optB88-vdW gives a neutral hydrogen interstitial (Hᵢ) in ordered Ge₀.₁₂₅Si₀.₈₇₅ (space group R3m) (+1% biaxial strain in the (0001) plane (cubic {111}), 32-atom supercell) a computed widest gap near the Fermi level of 0.422 eV and a computed gap between filled and empty levels of 0.000 eV. GGA-PBE gives the (112̄0) YAl₃N₄ surface (space group P3m1) (film thickness 8.2 Å) a computed smallest direct gap of 2.129 eV. vdW-DF gives YCuAs₂ (space group P4/nmm) a density of states within about 0.2 eV of the Fermi level of 0.236 states/eV per atom. HSEsol predicts that Al₃InGa₂As₆ (space group P1) (remark: doubtful: it includes the strain energy of another functional's geometry) has an energy of mixing from In2GaAs3 and Al2GaAs3 in the Cm structure of 1.830 meV/atom. DFT-LDA gives the (0001) surface of trigonal Te (space group P3121) (6.0 Å film) an ionization energy of 5.55 eV. As measured, Te (P3121) has an ionisation energy of 4.9 eV (sum of gap and electron affinity). AM05 gives the (010) ordered Hf₀.₅Ti₀.₅Si₂ surface (space group Amm2) (film thickness 7.2 Å) a density of states within about 0.2 eV of the Fermi level of 0.641 states/eV per atom. GGA-PBEsol predicts that the (100) SnGeSi surface (space group Imm2) (film thickness: 8.3 Å, termination: H) has an ionization energy of 4.43 eV. PBE+D3(BJ) predicts that a bromine atom occupying a selenium lattice site (BrSe) (site 1 of 4) in a sheet of Sb₃GaSe₄Te₂ (1-in-8 replacement) (remark: doubtful) has a work function of 4.22 eV.